Simulation summary

formula	symmetry	system	method	remark	isotropic part of the ²⁹Si hyperfine tensor [MHz]	axial spin-dipolar term b of the ²⁹Si A-tensor (A∥ = a_iso + 2b) [MHz]
diamond cubic Si	Fd-3m, cubic	N_Si-Au_Si, charge +1, spin 1/2, about C1 symmetry, nucleus: Si with 4 Si at 2.35 to 2.39 Å, 5.97 Å from the atom with the most spin	HSE06 hybrid DFT	the isotropic part lacks core polarization	-11.7	-3.06